Sc2In2AlN5 (R3m) / hybrid DFT (HSE06) / calculated smallest direct gap: 3.394 eV
MgPt₂Al (P4/mmm) / DFT (r2SCAN) / formation energy: -1.01 eV/atom
K₂Sn₂Se₅S (P1) / DFT (r2SCAN) / static dielectric constant: 11.3
MgCd4Te5 (I-4m2) / DFT (r2SCAN) / volume: 34.9 Å³/atom
BiSeI (P63mc) / PET-OMAD-S+D3(BJ) (machine-learned potential) / elastic constant C44: 15.89 GPa / Poisson's ratio (Hill average): 0.285
BaPb₃Se₄ (Cmmm), lattice fixed to that of BaPb₃S₄ / DFT (r2SCAN) (remark: doubtful) / static dielectric constant: 70.7
Cu₂ZnSnS₂Te₂ (Fmm2) / DFT-PBEsol / lowest optical phonon at the zone centre (negative if imaginary): 53.31 cm⁻¹
FrNa₂I₂Br (Cm) / PET-MAD-S 1.6 (machine-learned potential) (remark: without LO-TO splitting) / highest zone-center phonon frequency: 168 cm-1
CdZn₃Ge₂O₈ (R-3m) / DFT-PBEsol (remark: doubtful: two programs disagree under PBEsol) / mean lattice thermal conductivity at 300 K: 4.742 W/(m K) / lattice thermal conductivity across the c axis at 300 K: 4.876 W/(m K) / lattice thermal conductivity along the c axis at 300 K: 4.475 W/(m K) / mean lattice thermal conductivity at 300 K with a single isotope of each element: 4.792 W/(m K)
Rb₂SeCl₄IBr (I4mm) / r2SCAN+D4 / hole mass (harmonic mean over directions): 1.438 m_e
MgCdMn4Te6 (P3m1), on the lattice of MgCdZn4Te6 / SevenNet-0 (machine-learned potential) / lowest optical phonon at the zone centre (negative if imaginary): 15.55 cm⁻¹
chalcopyrite zinc silicon nitride, -2% (110) biaxial strain / DFT (r2SCAN) / static dielectric constant: 8.9
Ga₄Al₄TeSe₇ (P3m1), ε_[11-20] = +1%, uniaxial / PET-MAD-S 1.6+D3(BJ) (machine-learned potential) / energy relative to the unstrained cell: 0.658 meV/atom / uniaxial stress, positive in tension: 0.836 GPa
2H-WSe2 (P63/mmc), +5.4% shear strain between [11-20] and [0001] / HSE06+D3(BJ) / calculated band gap: 1.48 eV; vs experiment: unstrained WSe2 (layer-type, P63/mmc): band gap 1.2 eV
chromium gallium carbide (R3m) / MACE-MPA-0 (machine-learned potential) / bulk modulus: 176 GPa; vs experiment: Cr2GaC (MAX 211): bulk modulus 188 GPa (anvil cell compression)
Nb2FePtSn2 (I-42d), -1.5% biaxial strain in the (100) plane / DFT-PBEsol / calculated band gap: 0.52 eV